Task: estimate the DFT (r2SCAN) result for Ga$_6$Cu$_2$Co (I4/mmm).
Answer: bulk modulus B$_0$ 106 GPa

Q: What does DFT (PBE) give for EuSiN2 (P21/c)?
A: The bulk modulus B$_0$ is 96 GPa.

Q: What does r2SCAN+rVV10 give for KAuTe (P63/mmc)?
A: The bulk modulus B$_0$ is 34 GPa.

Q: What does DFT (r2SCAN) give for NbRb$_2$Br$_6$Cl (Fd$\bar{3}$m)?
A: The bulk modulus B$_0$ is 10 GPa.

Q: What does DFT (r2SCAN) give for CoZrSi (Pnma) (no spin)?
A: The bulk modulus B$_0$ is 180 GPa.

Task: estimate the DFT (r2SCAN) result for Os$_2$HfLiH$_6$ (Fm$\bar{3}$m).
Answer: bulk modulus B$_0$ 167 GPa

Q: What does r2SCAN+rVV10 give for TlRbTe$_2$ (I4/mcm)?
A: The bulk modulus B$_0$ is 20 GPa.

Task: estimate the DFT (r2SCAN) result for CuNbSi$_2$ (P4/nmm).
Answer: bulk modulus B$_0$ 174 GPa

Task: estimate the DFT (r2SCAN) result for molybdenum dihydride (P6$_3$mc).
Answer: bulk modulus B$_0$ 208 GPa

Q: What does DFT (r2SCAN) give for CsCl-type PdLu (Pm$\bar{3}$m)?
A: The bulk modulus B$_0$ is 110 GPa.

Q: What does DFT (r2SCAN) give for BiMg$_3$N (Pm$\bar{3}$m)?
A: The bulk modulus B$_0$ is 81 GPa.

Q: What does DFT (r2SCAN) give for Ba2GeSe4 (P21/m)?
A: The bulk modulus B$_0$ is 28 GPa.

Q: What does r2SCAN+rVV10 give for K$_2$Mg$_2$C$_3$O$_9$ (R32)?
A: The bulk modulus B$_0$ is 81 GPa.

Q: What does DFT (PBE) give for MoNb$_2$TiN$_4$ (R$\bar{3}$m)?
A: The bulk modulus B$_0$ is 311 GPa.

Q: What does DFT (r2SCAN) give for Au$_2$LuGdSi$_2$ (P$\bar{6}$m2)?
A: The bulk modulus B$_0$ is 105 GPa.

Task: estimate the DFT (r2SCAN) result for Mn$_3$Sb (Cmcm).
Answer: bulk modulus B$_0$ 68 GPa

Q: What does DFT (PBE) give for Ni$_3$MgB$_2$ (P6$_2$22)?
A: The bulk modulus B$_0$ is 194 GPa.

Task: estimate the DFT (r2SCAN) result for InZnCa (P6$_3$/mmc).
Answer: bulk modulus B$_0$ 46 GPa

Q: What does r2SCAN+rVV10 give for SnHg$_2$Se$_4$ (P$\bar{4}$2m)?
A: The bulk modulus B$_0$ is 34 GPa.

Task: estimate the DFT (r2SCAN) result for Al$_3$PdNi$_2$Zr$_3$ (P$\bar{6}$2m).
Answer: bulk modulus B$_0$ 147 GPa

Q: What does DFT (r2SCAN) give for RbCuF2 (Pa-3) (no spin)?
A: The bulk modulus B$_0$ is 16 GPa.

Task: estimate the DFT (r2SCAN) result for CsNaSe (P4/nmm).
Answer: bulk modulus B$_0$ 20 GPa

Task: estimate the DFT (PBE) result for NbPtGe (Pnma).
Answer: bulk modulus B$_0$ 192 GPa

Q: What does DFT (PBE) give for VZrP (Pnma)?
A: The bulk modulus B$_0$ is 178 GPa.